Computed values

Task: estimate the r2SCAN+rVV10 result for K2MgSiSe4 (I-42m).
Answer: net magnetization 0.00 Bohr magnetons per atom

Task: estimate the r2SCAN result for Nb₂W₂Co₃ (P6/mmm, no. 191).
Answer: net magnetization 0.00 Bohr magnetons per atom

Q: What does r2SCAN+rVV10 give for Cd₃AsI₃ (Cm, no. 8)?
A: The net magnetization is 0.00 Bohr magnetons per atom.

Task: estimate the HSEsol result for Na2Se2 (P63/mmc).
Answer: net magnetization 0.00 Bohr magnetons per atom

Q: What does r2SCAN give for Cs₃NaPd₂H₄ (Cmcm, no. 63)?
A: The net magnetization is 0.00 Bohr magnetons per atom.

Task: estimate the r2SCAN result for Cd₂Al₂Te₅ (Imm2, no. 44).
Answer: net magnetization 0.00 Bohr magnetons per atom

Q: What does r2SCAN give for Mn₃BiSb₂ (Cmcm, no. 63)?
A: The net magnetization is 1.90 Bohr magnetons per atom.

Task: estimate the r2SCAN result for LaPtSn (Imm2, no. 44).
Answer: net magnetization 0.00 Bohr magnetons per atom